CuGeO3 (copper metagermanate) [P42/nmc, tetragonal] / r2SCAN+U+rVV10 / max. atomic moment 0.73 μB / saturation magnetization 0.00 T / lowest energy among non-FM spin configurations, referenced to FM -13 meV per magnetic atom
Fe2Se3O10 [P-1, triclinic] / r2SCAN+U / max. atomic moment 3.97 μB / saturation magnetization 0.00 T / lowest energy among non-FM spin configurations, referenced to FM -24 meV per magnetic atom
V5O12 [Pmmn, orthorhombic] / DFT-r2SCAN (remark: the magnetic order is undecided) / max. atomic moment 0.31 μB / saturation magnetization 0.06 T / absolute value of the spin polarization at E_F 100 % / lowest energy among non-FM spin configurations, referenced to FM 0.0 meV per magnetic atom
IrLa2 [R-3m, rhombohedral] / DFT-r2SCAN (remark: the magnetic order is undecided) / max. atomic moment 0.04 μB / saturation magnetization 0.05 T / absolute value of the spin polarization at E_F 0.00 %
Ir3YbB [Pm-3m, cubic] / DFT-r2SCAN (remark: the magnetic order is undecided) / max. atomic moment 0.65 μB / saturation magnetization 0.10 T / absolute value of the spin polarization at E_F 68 %
Mn3Zn2O8 [P4332, cubic] / r2SCAN+U / max. atomic moment 2.55 μB / saturation magnetization 0.77 T / lowest energy among non-FM spin configurations, referenced to FM 2 meV per magnetic atom
Sr3KN6 [P4/nmm, tetragonal] / r2SCAN+rVV10 / max. atomic moment 0.26 μB / saturation magnetization 0.00 T / absolute value of the spin polarization at E_F 0.00 %
Fe7CrMo12O48 [R3] / r2SCAN+U (remark: the magnetic order is undecided) / max. atomic moment 4.04 μB / saturation magnetization 0.12 T / lowest energy among non-FM spin configurations, referenced to FM -7 meV per magnetic atom
Mn2Bi3SbS8 [Cm, monoclinic] / r2SCAN+rVV10 / max. atomic moment 4.30 μB / saturation magnetization 0.00 T / lowest energy among non-FM spin configurations, referenced to FM -16 meV per magnetic atom
NiAgF3 [Cmcm, orthorhombic] / DFT-r2SCAN / max. atomic moment 1.70 μB / saturation magnetization 0.00 T / lowest energy among non-FM spin configurations, referenced to FM -20 meV per magnetic atom
Lu5Ge3 [I4/mcm, tetragonal] / DFT-r2SCAN / max. atomic moment 0.05 μB / saturation magnetization 0.04 T / absolute value of the spin polarization at E_F 31 %
Cs7Fe8Ge15O48As [P1, triclinic] / r2SCAN+U / max. atomic moment 3.82 μB / saturation magnetization 0.00 T / lowest energy among non-FM spin configurations, referenced to FM -4.4 meV per magnetic atom